DFT results

formula & symmetry & functional & remark & maximum zone-center phonon frequency (no LO-TO splitting) [1/cm] \\
\hline
MgCdZn₂Te₄ & Cm & DFT-PBEsol & without LO-TO splitting & 275 \\